{"compound": "amorphous ternary oxide containing indium and gallium in a mole ratio of 2 to 1", "system": "48 In atoms, quenched, defect-free, sample ID 7", "method": "r2SCAN meta-GGA", "remark": "not checked against measurements; a learned potential made the glass", "atom-to-atom spread (1σ) of the initial-state In 1s shift [eV]": 0.31, "most negative deviation of the initial-state indium 1s binding energy from its mean [eV]": -0.89, "highest initial-state In 1s core-level shift (CLS) with respect to the atoms' mean binding energy [eV]": 0.73}
{"compound": "amorphous ternary oxide containing indium and zinc in a mole ratio of 1 to 3", "system": "18 In atoms, quenched, defect-free, sample ID 5", "method": "r2SCAN meta-GGA", "remark": "not checked against measurements; a learned potential made the glass", "atom-to-atom spread (1σ) of the initial-state In 1s shift [eV]": 0.21, "most negative deviation of the initial-state indium 1s binding energy from its mean [eV]": -0.57, "highest initial-state In 1s core-level shift (CLS) with respect to the atoms' mean binding energy [eV]": 0.36}